Computed values

According to DFT (LDA), Ca-Sn co-doped wurtzite GaN with 12.5% Ca and 12.5% Sn on the cation sites (stress-free, one quasi-random Ga36Ca6Sn6N48 cell) (remark: not checked against measurements) has an open-circuit LA velocity along c, vL^D of 7.09 km s⁻¹. At the DFT (LDA) level, Hf-doped wurtzite GaN with Hf on 18.8% of cation sites and charge-compensating vacancies on 6.25% of cation sites (stress-free, one quasi-random Ga36Hf9N48 cell) (remark: not checked against measurements) shows an open-circuit LA velocity along c, vL^D of 5.54 km s⁻¹. At the DFT (LDA) level, wurtzite GaN containing 33.3 at.% lutetium relative to total cations ((0001) film at +1% biaxial strain, one quasi-random Ga32Lu16N48 cell) (remark: not checked against measurements) shows an open-circuit LA velocity along c, vL^D of 5.60 km s⁻¹. At the DFT (r2SCAN) level, Ga-Gd co-doped wurtzite AlN with 12.5% Ga and 12.5% Gd on the cation sites (stress-free, one quasi-random Al36Ga6Gd6N48 cell) shows an open-circuit LA velocity along c, vL^D of 8.56 km s⁻¹.